DFT-r2SCAN run on PrNb2Ir2 in I4/mmm, neutral niobium monovacancy (VNb), Nb-rich growth conditions finished: formation energy = 1.96 eV
r²SCAN+U run on diopside (CaMgSi2O6) in C2/c, neutral O vacancy, O-rich finished: formation energy = 6.16 eV
r²SCAN+rVV10 run on Bi2SnSe4 in R-3m, neutral bismuth monovacancy (VBi), Bi-rich growth conditions finished: formation energy = 2.42 eV
r²SCAN+rVV10 run on Sc6Bi5Te in C2/m, neutral Te vacancy, Te-rich finished: formation energy = 4.23 eV
DFT-r2SCAN run on rock-salt ThN, neutral nitrogen monovacancy (VN), N-rich growth conditions finished: formation energy = 4.27 eV
DFT-r2SCAN run on Sr5Zn6As8 in C2/m, neutral zinc monovacancy (VZn), Zn-rich growth conditions finished: formation energy = 1.08 eV
DFT-r2SCAN run on Cu2GeTe2S in Cc, neutral Cu vacancy, Cu-rich finished: formation energy = 0.26 eV
DFT-r2SCAN run on HoPtIn in P-62m, neutral holmium monovacancy (VHo), Ho-rich growth conditions finished: formation energy = 3.64 eV